First-principles data

glassy Zn2SiO4, reaction Zn-O + NH3 → Zn-NH2 + H-O of one molecule with one Zn-O bond, initial state, molecule next to a typical 1.98 Å bond, attacked Zn [4 O], leaving O [1 Si, 2 Zn, 100° and 121° to the bond] | r²SCAN+rVV10 (remark: a learned potential made the glass; other bonds change too) | d(Zn–O) between the attacked and leaving atoms: 1.97 Å | distance from the molecule-derived N to the attacked Zn site: 3.32 Å | distance of the transferred hydrogen atom from the molecule's nitrogen atom: 1.02 Å | interatomic distance between the departing O and the migrating H: 4.68 Å
amorphous ZnSnO3, reaction Zn-O + HF → Zn-F + H-O of one molecule with one Zn-O bond, at one 1.99 Å bond picked as typical, with the attacked Zn bonded to 4 O, and the leaving O to 4 Zn at angles of 90°, 109° and 113° to the bond, in the product | r²SCAN+rVV10 (remark: a learned potential made the glass; other bonds change too; the molecule falls apart with no barrier) | d(Zn–O) between the attacked and leaving atoms: 3.27 Å | distance from the molecule-derived F to the attacked Zn site: 2.01 Å | distance of the transferred hydrogen atom from the molecule's fluorine atom: 3.27 Å | interatomic distance between the departing O and the migrating H: 0.97 Å